Formula & Space group & Method & Energy of the lowest plasmon for the best-conducting or the mean polarisation [eV] \\
\hline
K₃Au₅Cd₂ & No. 65 & r²SCAN, for the best-conducting or the mean polarisation & 6.02 \\
PtGaO2 & R-3m & r²SCAN+rVV10, for the best-conducting or the mean polarisation & 4.83 \\